Calculated properties

When a C atom (in C2H6N; bonded to 3 H and N; C-N 1.47 Å) of the adsorbed product of the step SiMe3(NMe2) → SiMe3* + NMe2* on Ru(0001)-p(2×2)-O (θ = 1/4, hcp sites) (coverage 0.99 per nm²) is calculated with r2SCAN+rVV10 (remark: the product may have lower forms), the shortest C-H bond distance is 1.09 Å, the d_max(C–H) is 1.10 Å and the z − z(top heavy atom of the adsorbate-free surface) is 1.6 Å.
We ran r2SCAN+rVV10 on a C atom (bonded to 2 H, O and C; one of 4 alike) of intact adsorbed Ti(OEt)4 on low-cristobalite SiO₂ (101) facet terminated by single silanols at 4.9/nm² (coverage 0.61 per nm²) and found that its shortest C-H bond distance is 1.09 Å, its d_max(C–H) is 1.10 Å, its bond distance R(C–O) is 1.43 Å, its bond distance R(C–C) is 1.51 Å and its z − z(top heavy atom of the adsorbate-free surface) is 1.0 Å.